First-principles data

* triclinic C9Ge5Si2 (P1): r2SCAN+SOC electronic density of states near the Fermi level (within about 0.4 eV) 0.154 states/eV per atom
* rhombohedral BaLa3 (R-3m), (11-20) surface plane, slab thickness = 11.2 Å: DFT-HSE06 calculated bandgap energy 0.0 eV
* monoclinic Ag3GaMgZn (P21/m): PET-OMat-S (machine-learned potential) (remark: without LO-TO splitting) highest Γ-point phonon frequency 225 cm^-1
* hexagonal Cr2MoN4W (P-6m2): DFT-HSE06 (remark: doubtful: it includes the strain energy of another functional's geometry) formation energy per atom -0.2 eV atom⁻¹
* orthorhombic Ru3Sc2Si3Ti (Amm2), (010) surface plane, slab thickness = 17.4 Å: vdW-DF3-opt2 WF 4.1 eV
* monoclinic BrHK2O (P21/m): LAK calculated bandgap energy 4.1 eV
* monoclinic AsPd3Se (C2/m), (001) surface plane, slab thickness = 12.8 Å: DFT-HSE06 calculated bandgap energy 0.0 eV
* Y5Ir3 (P63/mcm), Lu substituting for Y (14-fold site), 1 in 20: BEEF-vdW (remark: doubtful: it includes the strain energy of another functional's geometry) substitutional energy -0.1 eV
* rhombohedral Al5AsP3Sb (R3m): MACE-MPA-0 (machine-learned potential) elastic constant C44 32.75 GPa, Voigt-Reuss-Hill Poisson ratio ν_VRH 0.309, hardness (Vickers, empirical estimate) 5.436 GPa, speed of sound (longitudinal, polycrystalline) 6.478 km s⁻¹, vt (polycrystal) 3.406 km s⁻¹, Debye temperature derived from elastic moduli 400.4 K
* monoclinic CrMo8W2 (C2/m): DFT-r2SCAN shortest interatomic distance 2.672 Å
* MgZnO2 (P-421m), neutral Zn vacancy (site 1 of 2), 32-atom cell: DFT-r2SCAN maximum site-projected spin moment 0.459 Bohr magnetons
* monoclinic Ca3CuPd (P21/m), (010) surface plane, slab thickness = 8.3 Å: GAM WF 2.9 eV
* Mg2Pt4Al3Ga (Pmm2): DFT-r2SCAN average volume per atom 17 Å³/atom
* orthorhombic Al4AsNP2 (Pmm2), substitutional Ge impurity at the Al site (site 2 of 4), 1/16 substitution: DFT-r2SCAN length of lattice vector a 3.707 Å, lattice parameter b 3.717 Å, c 10.37 Å, avg. dopant–NN distance (4 neighbors) 2.369 Å, ΔV_atom/V_atom 0.053 %
* Ti5Pt3 (Cmmm), neutral Pt vacancy (next to 4 Pt and 8 Ti), 32-atom cell, Pt-rich: r2SCAN+SOC (remark: doubtful: it includes the strain energy of another functional's geometry) E_f 3.3 eV
* tetragonal CN2Zn (I-42d), (110) surface plane, slab thickness = 6.2 Å: r2SCAN+D3(BJ) (remark: doubtful: the cells may differ in a second way, such as a distortion that only some of them made, so their differences needn't come from the stated change) electron affinity χ 2.4 eV
* cubic IrNi4Ta (F-43m): DFT-HSE06 calculated bandgap energy 0.0 eV
* La4Ga2Al (R-3m), Tl substituting for Ga, 1 in 8: DFT (LDA) electronic density of states near the Fermi level (within about 0.4 eV) 1.000 states/eV per atom
* tetragonal Br5ClCs2Ir (I4mm): DFT-PBEsol electronic density of states near the Fermi level (within about 0.4 eV) 0.658 states/eV per atom, spin polarisation near the Fermi level -32.26 %, maximum site-projected spin moment 0.491 Bohr magnetons
* orthorhombic Ir4V3W (Imm2): RPA@r2SCAN alloy formation enthalpy from the Cmmm parent compounds VIr and WIr -2.865 meV atom⁻¹
* hexagonal C3CoN3Sr3 (P63/m), (0001) surface plane, slab thickness = 10.7 Å: DFT-PBEsol electron affinity χ 2.0 eV
* orthorhombic CdHg2Se5Zn2 (Imm2), (100) surface plane, slab thickness = 4.2 Å: DFT-HSE06 electron affinity χ 3.6 eV
* trigonal Mo2S8TiW (P3m1): HSEsol+SOC electronic density of states near the Fermi level (within about 0.4 eV) 0.097 states/eV per atom
* IrGa2 (P-62m), (10-10) surface, 6.1 Å film: DFT-r2SCAN (remark: doubtful) electronic density of states near the Fermi level (within about 0.2 eV) 0.567 states/eV per atom